DFT results

We ran GGA-PBEsol on a neutral Sn-on-Pt antisite (next to 4 Pd and 8 Pt) in Pt6PdSn (P4/mmm) (32-atom cell, from the pure elements) (remark: doubtful) and found that its defect formation energy is -1.25 eV.
We ran HSE on the point defect Cd<sub>Zn</sub><sup>0</sup> (next to 1 S and 3 Se) in CdZn<sub>3</sub>S<sub>3</sub>Se (#156) (32-atom cell, from the pure elements) (remark: doubtful: it includes the strain energy of another functional's geometry) and found that its defect formation energy is 0.64 eV.
We ran r²SCAN+SOC on a neutral Ti-on-W antisite in Nb2WTiC4 (R3m) (32-atom cell, from the pure elements) (remark: doubtful: it includes the strain energy of another functional's geometry) and found that its defect formation energy is -2.87 eV.
We ran rev-vdW-DF2 on a neutral Nb-on-Mo antisite (site 1 of 6) in NbMo11Al4 (Amm2) (32-atom cell, from the pure elements) (remark: doubtful: it includes the strain energy of another functional's geometry) and found that its defect formation energy is -0.04 eV.
When the point defect O<sub>i</sub><sup>0</sup> in CaPt<sub>3</sub>B (#187) (30-atom cell, from the pure elements) is calculated with HSE (remark: doubtful: it includes the strain energy of another functional's geometry), the defect formation energy is -0.16 eV.
When a neutral Ru-on-Cu antisite (site 3 of 3) in RuCu3Zn4 (P4/mmm) (32-atom cell, from the pure elements) is calculated with GGA-PBEsol, the defect formation energy is 0.68 eV.
We ran GGA-PBEsol on the point defect Ag<sub>Cu</sub><sup>0</sup> in AgCuAsO<sub>4</sub> (#82) (28-atom cell, from the pure elements) and found that its defect formation energy is 1.00 eV.
We ran HSE on a neutral Ru vacancy (site 1 of 3) in TiRu5Al4 (P4/mmm) (40-atom cell, from the pure elements) (remark: doubtful: it includes the strain energy of another functional's geometry) and found that its defect formation energy is 1.35 eV.
When a neutral Ga-on-Al antisite in BeGaAlTe4 (I-4) (35-atom cell, from the pure elements) is calculated with PET-OMat-S (machine-learned potential), the defect formation energy is 0.28 eV.
When the point defect Va<sub>V</sub><sup>0</sup> in VRh<sub>7</sub> (#225) (32-atom cell, Rh-rich) is calculated with HSE (remark: doubtful: it includes the strain energy of another functional's geometry), the defect formation energy is 0.62 eV.
We ran DFT-LDA on the point defect Zn<sub>Cd</sub><sup>0</sup> (site 2 of 4) in MgCd<sub>4</sub>Zn<sub>3</sub>O<sub>8</sub> (#156) (48-atom cell, from the pure elements) (remark: doubtful: it includes the strain energy of another functional's geometry) and found that its defect formation energy is -0.93 eV.
When the point defect In<sub>Ga</sub><sup>0</sup> (site 1 of 2) in In<sub>2</sub>GaSe<sub>2</sub>S (#156) (36-atom cell, from the pure elements) is calculated with HSE06+D3(BJ) (remark: doubtful: it includes the strain energy of another functional's geometry), the defect formation energy is -0.04 eV.
When the point defect Vac<sub>Ga</sub><sup>0</sup> (site 2 of 3) in InGa<sub>5</sub>P<sub>4</sub>As<sub>2</sub> (#21) (24-atom cell, from the pure elements) is calculated with PET-MAD-S 1.6 (machine-learned potential), the defect formation energy is 4.00 eV.
We ran HSE on a neutral Cu-on-Nb antisite in Nb2MoCu (P4/mmm) (32-atom cell, from the pure elements) (remark: doubtful: it includes the strain energy of another functional's geometry) and found that its defect formation energy is 1.11 eV.
When the point defect Vac<sub>Cl</sub><sup>0</sup> (site 2 of 3) in TlZnCl<sub>3</sub> (#9) (30-atom cell, from the pure elements) is calculated with PET-OMat-S (machine-learned potential), the defect formation energy is 3.39 eV.
When the point defect Ar<sub>i</sub><sup>0</sup> in La<sub>2</sub>PtPdP<sub>2</sub> (#187) (24-atom cell, from the pure elements) is calculated with HSE (remark: doubtful: it includes the strain energy of another functional's geometry), the defect formation energy is 5.64 eV.
We ran r²SCAN+SOC on the point defect Vac<sub>Al</sub><sup>0</sup> in Hf<sub>5</sub>Al<sub>2</sub>N<sub>3</sub> (#166) (40-atom cell, from the pure elements) (remark: doubtful: it includes the strain energy of another functional's geometry) and found that its defect formation energy is 3.46 eV.
We ran r²SCAN+D3(BJ) on the point defect Vac<sub>W</sub><sup>0</sup> (site 3 of 4) in W<sub>2</sub>SSe<sub>3</sub> (#25) (24-atom cell, from the pure elements) and found that its defect formation energy is 5.62 eV.
We ran HSE on the point defect B<sub>i</sub><sup>0</sup> in Sc<sub>2</sub>TiNi<sub>9</sub> (#123) (48-atom cell, from the pure elements) (remark: doubtful: it includes the strain energy of another functional's geometry) and found that its defect formation energy is -2.49 eV.
We ran HSE on the point defect Va<sub>Mg</sub><sup>0</sup> (site 1 of 3) in CaMg<sub>6</sub>VO<sub>8</sub> (#123) (32-atom cell, from the pure elements) (remark: doubtful: it includes the strain energy of another functional's geometry) and found that its defect formation energy is 5.02 eV.
When the point defect P<sub>Ga</sub><sup>0</sup> (next to 4 P) in Ga<sub>6</sub>P<sub>4</sub>SbAs (#21) (48-atom cell, from the pure elements) is calculated with GGA-PBEsol, the defect formation energy is 2.49 eV.
We ran AM05 on the point defect Vac<sub>Bi</sub><sup>0</sup> in HfTiBi (#62) (24-atom cell, from the pure elements) (remark: doubtful: it includes the strain energy of another functional's geometry) and found that its defect formation energy is 2.37 eV.
When the point defect Vac<sub>Si</sub><sup>0</sup> (next to 9 Mo and 1 Ni) in Mo<sub>9</sub>NiSi<sub>6</sub> (#5) (32-atom cell, from the pure elements) is calculated with GGA-PBEsol, the defect formation energy is 3.35 eV.
We ran HSE on the point defect Vac<sub>P</sub><sup>0</sup> (site 3 of 8) in In<sub>3</sub>GaAl<sub>4</sub>P<sub>8</sub> (#156) (48-atom cell, from the pure elements) (remark: doubtful: it includes the strain energy of another functional's geometry) and found that its defect formation energy is 2.91 eV.
When a neutral Pd vacancy (4-fold site) in Ca2RhPd3Ge4 (P-4m2) (40-atom cell, from the pure elements) is calculated with SevenNet-l3i5 (machine-learned potential), the defect formation energy is 1.32 eV.
When the point defect Vac<sub>H</sub><sup>0</sup> in TaTe<sub>2</sub>H (#160) (28-atom cell, from the pure elements) is calculated with r²SCAN+rVV10 (remark: doubtful: it includes the strain energy of another functional's geometry), the defect formation energy is 0.58 eV.
When the point defect Vac<sub>Mg</sub><sup>0</sup> in MgAu<sub>4</sub>CuAl<sub>2</sub> (#166) (32-atom cell, from the pure elements) is calculated with SevenNet-l3i5 (machine-learned potential), the defect formation energy is 1.06 eV.
We ran GGA-PBEsol on the point defect Vac<sub>Mo</sub><sup>0</sup> (next to 8 Ge and 2 Si) in Mo<sub>2</sub>SiGe<sub>3</sub> (#8) (36-atom cell, from the pure elements) and found that its defect formation energy is 2.65 eV.
When a neutral Y-on-In antisite (site 2 of 2) in LaYIn6 (P-6m2) (24-atom cell, from the pure elements) is calculated with r²SCAN, the defect formation energy is 0.07 eV.
We ran SevenNet-0 (machine-learned potential) on the point defect Vac<sub>Sn</sub><sup>0</sup> (site 1 of 3) in AuCu<sub>2</sub>Sn<sub>3</sub> (#164) (36-atom cell, from the pure elements) and found that its defect formation energy is 1.21 eV.
We ran r²SCAN on the point defect Vac<sub>Ge</sub><sup>0</sup> in HfGeSiN<sub>4</sub> (#24) (28-atom cell, from the pure elements) (remark: doubtful: the cell, or its vacuum, may be too small for this result) and found that its defect formation energy is 5.87 eV.
When the point defect Vac<sub>La</sub><sup>0</sup> in La<sub>2</sub>Au<sub>3</sub>GaAl<sub>4</sub> (#115) (30-atom cell, from the pure elements) is calculated with GGA-PBEsol, the defect formation energy is 4.28 eV.